## Nd2UO6 (Immm)
DFT-HSE06 results
remark: 4f levels left out
computed band gap: 3.14 eV